First-principles data

[rev-vdW-DF2] TiMoAl6 (C2/m), (010) surface, 3.8 Å film: density of electronic states g(E) within roughly 0.2 eV on either side of the Fermi level = 1.105 states/eV per atom
[GGA-PBEsol] fcc Cu, (111) surface plane, film thickness 8.3 Å: density of electronic states g(E) within roughly 0.2 eV on either side of the Fermi level = 0.331 states/eV per atom
[GGA-PBEsol] Co2NiCu2 (Immm): density of electronic states g(E) within roughly 0.2 eV on either side of the Fermi level = 0.934 states/eV per atom, spin polarization near the Fermi level = -61.20 %, largest on-site spin moment = 1.650 μ_B
[r²SCAN] Nb2AsP (Imm2), (010) surface plane, film thickness 8.5 Å: density of electronic states g(E) within roughly 0.2 eV on either side of the Fermi level = 0.643 states/eV per atom
[GGA-PBEsol] C54 TiGe2 (Fddd), (100) surface plane, film thickness 6.3 Å: density of electronic states g(E) within roughly 0.2 eV on either side of the Fermi level = 0.857 states/eV per atom
[GGA-PBE] Fe3Ga, (111)-cut slab, thickness ≈ 8 Å, Mn substituted for the outermost Fe: density of electronic states g(E) within roughly 0.2 eV on either side of the Fermi level = 1.030 states/eV per atom, spin polarization near the Fermi level = -42.55 %, largest on-site spin moment = 3.221 μ_B
[GGA-PBEsol] RuCo6 (C2/m), (100) surface plane, film thickness 7.8 Å: density of electronic states g(E) within roughly 0.2 eV on either side of the Fermi level = 1.502 states/eV per atom, spin polarization near the Fermi level = -36.45 %, largest on-site spin moment = 1.743 μ_B
[GGA-PBEsol] ZrS, (110)-cut slab, ~8 Å thick: density of electronic states g(E) within roughly 0.2 eV on either side of the Fermi level = 0.547 states/eV per atom
[GGA-PBEsol] TiH2, (111)-cut slab, thickness ≈ 8 Å, Cl substituted for the outermost H: density of electronic states g(E) within roughly 0.2 eV on either side of the Fermi level = 0.428 states/eV per atom
[DFT-LDA] NbMoS3Se (Cm), free-standing 2D crystal, layer count 1: density of electronic states g(E) within roughly 0.2 eV on either side of the Fermi level = 0.494 states/eV per atom
[PW91] MnP-type MoAs, (001) surface plane, film thickness 12.8 Å: density of electronic states g(E) within roughly 0.2 eV on either side of the Fermi level = 0.760 states/eV per atom
[GGA-PBEsol] NaAlGe (P4/nmm), (100) surface plane, film thickness 6.3 Å: density of electronic states g(E) within roughly 0.2 eV on either side of the Fermi level = 0.305 states/eV per atom
[RPBE] FeB, (001)-cut slab, thickness ≈ 7 Å, Al substituted for the outermost B: density of electronic states g(E) within roughly 0.2 eV on either side of the Fermi level = 0.629 states/eV per atom, spin polarization near the Fermi level = -35.32 %, largest on-site spin moment = 1.756 μ_B
[r²SCAN] TiAg (P4/nmm), (100) surface, 5.7 Å film: density of electronic states g(E) within roughly 0.2 eV on either side of the Fermi level = 0.943 states/eV per atom
[DFT-LDA] Ga3SbS4 (I4/mmm), (100) surface plane, film thickness 13.7 Å (remark: doubtful): density of electronic states g(E) within roughly 0.2 eV on either side of the Fermi level = 0.378 states/eV per atom
[GGA-PBE] Cu3Au-type Pt3Zn, (111) surface plane, film thickness 11.2 Å: density of electronic states g(E) within roughly 0.2 eV on either side of the Fermi level = 0.884 states/eV per atom
[r²SCAN] LiZrNbCu (Pmm2), (010) surface plane, film thickness 10.9 Å: density of electronic states g(E) within roughly 0.2 eV on either side of the Fermi level = 0.873 states/eV per atom
[WC] WMo3 (Cmmm), (010) surface plane, film thickness 11.1 Å (remark: doubtful): density of electronic states g(E) within roughly 0.2 eV on either side of the Fermi level = 0.711 states/eV per atom
[GGA-PBEsol] MoAs2 (C2/m), (100) surface, 11.9 Å film: density of electronic states g(E) within roughly 0.2 eV on either side of the Fermi level = 0.588 states/eV per atom
[GGA-PBE] L1₁-ordered PtCu, (11-20) surface plane, film thickness 9.6 Å (remark: doubtful: the k-mesh, or the interpolation on it, may be too coarse): density of electronic states g(E) within roughly 0.2 eV on either side of the Fermi level = 0.580 states/eV per atom
[GGA-PBEsol] Au3AgIn (P3m1): density of electronic states g(E) within roughly 0.2 eV on either side of the Fermi level = 0.334 states/eV per atom
[PBE+D3(BJ)] TaAsBr (R3m), sheet, 4 layers: density of electronic states g(E) within roughly 0.2 eV on either side of the Fermi level = 0.980 states/eV per atom
[r²SCAN] IrTe2 (C2/m), (001) surface, 9.0 Å film: density of electronic states g(E) within roughly 0.2 eV on either side of the Fermi level = 0.277 states/eV per atom
[GGA-PBEsol] AuCu3-type ScIn3, (111) surface plane, film thickness 12.9 Å: density of electronic states g(E) within roughly 0.2 eV on either side of the Fermi level = 0.552 states/eV per atom